(100) tetragonal Pb₃Rh₈Sc₆ surface [P4/mmm, No. 123] | PET-MAD, on structures that it relaxed and DFT didn't (remark: on the Sc7Rh8Pb2 side of (100), O nearest to Sc, H to Rh) | energy barrier for H₂O(ads) dissociation from a machine learning force field (MLFF), with structures optimised by the same model: 0.15 eV | transition-state energy ETS for dissociative adsorption of H₂O (ML force field for both relaxation and energies): -0.84 eV
(310) tetragonal WTi₄C₅ surface [I4/m, No. 87] | DFT-r2SCAN | workfunction: 3.93 eV
hexagonal InPt₂NiSb₂ [P6₃/mmc, No. 194] | DFT-r2SCAN | mass per unit volume: 11.57 g/cc | decomposition energy (negative if stable): 5 meV/atom | atomisation energy per atom: 4.39 eV per atom | N(EF): 0.41 per eV per atom
orthorhombic PbK₂I₄ [Cmmm, No. 65] | r2SCAN, harmonic | r2SCAN wavenumber of the lowest Γ-point optical phonon (negative when imaginary): 27 cm^-1 | r2SCAN wavenumber of the highest optical mode at Γ excluding the non-analytical term: 127 cm^-1 | lowest cell-doubling phonon frequency (r2SCAN, negative if imaginary): -4 cm^-1 | maximum phonon energy ħω_max (r²SCAN): 135 cm^-1
monoclinic TiHf₂O₆ [P2₁/c, No. 14] | DFT-r2SCAN | mass per unit volume: 8.30 g/cc | decomposition energy (negative if stable): 30 meV/atom | atomisation energy per atom: 7.44 eV per atom
Al2VO4 [P-4m2], neutral V vacancy, V-rich | r2SCAN+U | formation enthalpy: 0.49 eV
rhombohedral Zr₃Li₂N₄ [R3̄m, No. 166] | DFT-r2SCAN | ΔEf: -1.58 eV per atom
rhombohedral Fe₃V₃Si₂ [R3̄m, No. 166] | DFT-r2SCAN | ΔEf: -0.27 eV per atom
orthorhombic aluminium phosphide [Pbam, No. 55] | an optimally tuned hybrid | computed energy band gap: 2.00 eV [experimental value: AlP (F-43m): band gap 2.45 eV (300 K, indirect)]
Ni3Ga2Al2 [I4/mmm], (110) surface, no spin | DFT-r2SCAN | surface energy σ: 1.18 J m-2
tetragonal In₇Ag₈Cs₁₆BrCl₄₈ [I4/mmm, No. 139] | HSEsol | atomic volume: 28.4 Å³ per atom
SnGeTeSe [Pmc21] | DFT-HSE06 | computed Eg (direct): 0.82 eV
ScPtAl [Imma] | DFT-r2SCAN | current spin polarization (I_maj − I_min)/(I_maj + I_min): 0.00 % | lowest plasma frequency ωp along any direction: 3.61 eV | free-carrier plasma frequency along the direction where it is highest: 4.91 eV | resistivity–mean free path product: 13.0 10⁻¹⁶ Ω m² | minimum ρλ over the transport axes: 11.1 10⁻¹⁶ Ω m² | product of bulk resistivity and mean free path along the least favourable axis: 18.2 10⁻¹⁶ Ω m²
orthorhombic Mg₁₂O₁₃ [Cmme, No. 67] | DFT-r2SCAN | net spin moment: 0.00 μ_B/atom
weberite-type TaLa₃O₇ | DFT-HSE06 | computed Eg (direct): 5.13 eV [experimental value: band gap 4.6 eV (orthorhombic weberite)]
tetragonal Ga₄IrRbGe₂ [P4/mmm, No. 123] | DFT-r2SCAN | ΔEf: -0.23 eV per atom